Simulation summary

r2SCAN+D3(BJ) predicts that ZrHf3O8 (Pm, no. 6) has a direction-averaged optical dielectric constant of 5.428 and a zero-frequency electronic refractive index (directional average) of 2.330.
In experiments on ZnO (P63mc), the refractive index is 2.01 (average index). In experiments on ZnO (wurtzite, P63mc), the electronic permittivity is 3.75. GGA-PBEsol predicts that zinc oxide (ZnO) (R3m, no. 160) (remark: doubtful) has a direction-averaged optical dielectric constant of 5.390 and a zero-frequency electronic refractive index (directional average) of 2.322.
GGA-PBEsol gives BiLaO4 (I41/a, no. 88) (remark: doubtful) a direction-averaged optical dielectric constant of 5.937 and a zero-frequency electronic refractive index (directional average) of 2.437.
AK13 gives PbB2SnO6 (R-3, no. 148) a direction-averaged optical dielectric constant of 3.416, a zero-frequency electronic refractive index (directional average) of 1.848 and a n_e − n_o of -0.098.
LDA gives VY2AsO8 (I-4m2, no. 119) a direction-averaged optical dielectric constant of 3.996, a zero-frequency electronic refractive index (directional average) of 1.999 and a n_e − n_o of 0.179.
GGA-PBEsol predicts that SnThK2Se3S (Pm, no. 6) has a direction-averaged optical dielectric constant of 6.703 and a zero-frequency electronic refractive index (directional average) of 2.589.
GGA-PBEsol predicts that CsNa5H4F2 (Cmmm) has a direction-averaged optical dielectric constant of 2.884 and a zero-frequency electronic refractive index (directional average) of 1.698.
GGA-PBEsol predicts that Ca3PI3 (Pmm2, no. 25) has a direction-averaged optical dielectric constant of 4.375 and a zero-frequency electronic refractive index (directional average) of 2.092.
HLE16 gives V3NbO10 (P1, no. 1) a direction-averaged optical dielectric constant of 4.322 and a zero-frequency electronic refractive index (directional average) of 2.079.
GGA-PBEsol predicts that ZnSrP (C2/m, no. 12) (remark: doubtful) has a direction-averaged optical dielectric constant of 11.79 and a zero-frequency electronic refractive index (directional average) of 3.434.
r2SCAN+D3(BJ)-ATM gives Mg2Cd2ZnS5 (Cm) a direction-averaged optical dielectric constant of 4.701 and a zero-frequency electronic refractive index (directional average) of 2.168.
GGA-PBEsol gives Ba4SeS3I4 (C2, no. 5) a direction-averaged optical dielectric constant of 4.713 and a zero-frequency electronic refractive index (directional average) of 2.171.
r2SCAN+D3(BJ) predicts that LaBaI5 (C2/c, no. 15) has a direction-averaged optical dielectric constant of 4.673 and a zero-frequency electronic refractive index (directional average) of 2.162.
r²SCAN gives AlCuSSe (Cc, no. 9) a direction-averaged optical dielectric constant of 6.471 and a zero-frequency electronic refractive index (directional average) of 2.544.
GGA-PBEsol predicts that Cu2SiS2Te (Imm2) (at 4 GPa) (remark: doubtful) has a direction-averaged optical dielectric constant of 10.59 and a zero-frequency electronic refractive index (directional average) of 3.254.
r2SCAN+D4 predicts that Sr2RbO6I (R-3, no. 148) has a direction-averaged optical dielectric constant of 3.056, a zero-frequency electronic refractive index (directional average) of 1.748 and a n_e − n_o of 0.011.
GGA-PBEsol predicts that beta-silver aluminate (+3% [001] uniaxial strain) (remark: doubtful) has a direction-averaged optical dielectric constant of 4.565 and a zero-frequency electronic refractive index (directional average) of 2.137.
GGA-PBEsol gives Be2SnGeAs4 (I-4) (remark: doubtful) a direction-averaged optical dielectric constant of 13.37 and a zero-frequency electronic refractive index (directional average) of 3.657.
AM05 predicts that HfCs2BrI5 (I4mm, no. 107) has a direction-averaged optical dielectric constant of 3.896, a zero-frequency electronic refractive index (directional average) of 1.974 and a n_e − n_o of -0.046.
GGA-PBEsol gives ZrRuTe (F-43m) (remark: doubtful) a direction-averaged optical dielectric constant of 17.21 and a zero-frequency electronic refractive index (directional average) of 4.149.
GGA-PBEsol gives CaKP (P4/nmm, no. 129) (remark: doubtful) a direction-averaged optical dielectric constant of 8.289 and a zero-frequency electronic refractive index (directional average) of 2.879.
r2SCAN+D3(BJ) gives Ag4SSe (P4mm, no. 99) a direction-averaged optical dielectric constant of 8.498 and a zero-frequency electronic refractive index (directional average) of 2.915.
LDA predicts that MgCdO2 (R3m) (at 8 GPa) (remark: doubtful) has a direction-averaged optical dielectric constant of 4.611 and a zero-frequency electronic refractive index (directional average) of 2.147.
GGA-PBEsol gives AlAg2BTeSe3 (P1, no. 1) (remark: doubtful) a direction-averaged optical dielectric constant of 9.127 and a zero-frequency electronic refractive index (directional average) of 3.021.